Computed values

Calculations on ordered Sc₀.₅In₀.₅N (C2/m) with PBEsol yield an arithmetic mean of the Voigt and Reuss shear moduli of 115.0 GPa, a Young's modulus (Voigt–Reuss–Hill average) of 288.3 GPa, a Voigt-Reuss-Hill Poisson ratio ν_VRH of 0.253, a longitudinal sound velocity vl (polycrystalline) of 7.293 km s⁻¹ and a transverse sound velocity vt of the polycrystalline aggregate of 4.191 km s⁻¹.
Calculations on hollandite Ir₄KO₈ (I4/m) (+2% strain applied along the [001] axis) with vdW-DF2 yield a computed band gap of 0.00 eV.